First-principles data

| crystal | system | functional | remark | result |
|---|---|---|---|---|
| free-standing (111) slab of polar orthorhombic (Pca21) HfO₂ with 2 cation layers | polar axis along c, 4 H₂O adsorbed on each surface per 45 Å² cell | HSE06 on r2SCAN+rVV10 geometries | not checked against measurements; includes the effect of the field from its faces' net charge | surface excess energy per unit area relative to the parent crystal and gaseous H₂O at 0 K, averaged over both sides -0.189 J/m2; relative energy (references: bulk monoclinic P21/c and free H₂O, 0 K) -60.2 meV per cation |
| free-standing (001) slab of polar orthorhombic (Pca21) Hf₀.₅Zr₀.₅O₂ with 6 cation layers | polar axis c, Hf and Zr in alternate planes, with 2 × (O replaced by NH) on each face per 26 Å² cell, faces named by its polarization as cut | r2SCAN+rVV10 | not checked against measurements; the film left that phase as it relaxed, and what it became depends on the search | excess energy normalised to surface area, averaged over both sides, taking the crystal and free NH₃ and H₂O at 0 K as zero 3.059 J/m2; E − E_ref (ref.: bulk monoclinic P21/c with isolated NH₃ and H₂O at 0 K) 880.9 meV per cation |
| a free-standing (111) film of 5 cation layers cut from polar orthorhombic (Pca21) ZrO2 | polar axis c, with 4 HF taken up on each face per 46 Å² cell | r2SCAN on r2SCAN+rVV10 geometries | not checked against measurements; includes the effect of the field from its faces' net charge | surface excess energy per unit area relative to the parent crystal and gaseous HF at 0 K, averaged over both sides -0.916 J/m2; relative energy (references: bulk monoclinic P21/c and free HF, 0 K) -211.6 meV per cation; total-energy change on adsorption per HF added to the pristine slab (negative if stabilizing) -1.617 eV |